First-principles data

When Tc on Al's site in alpha-Al2O3 in R-3c (charge +2, spin 1, about C1 symmetry, nucleus: Al with 6 O at 1.84 to 1.96 Å, 3.32 Å from the atom with the most spin) is calculated with r²SCAN on HSE06 geometries, the quadrupole coupling eQVzz/h of ²⁷Al is -2.13 MHz and the net spin on the atom (in its Voronoi cell) is 0.006 electrons.
When Ge on Al's site next to Si on Al's site in wurtzite AlN in P63mc (charge -1, spin 1/2, about Cs symmetry, nucleus: Al with 4 N at 1.83 to 1.95 Å, 3.24 Å from the atom with the most spin, mean of 2 alike) is calculated with PBEsol on HSE06 geometries (remark: this charge is never the stable one), the quadrupole coupling eQVzz/h of ²⁷Al is 3.46 MHz and the net spin on the atom (in its Voronoi cell) is 0.006 electrons.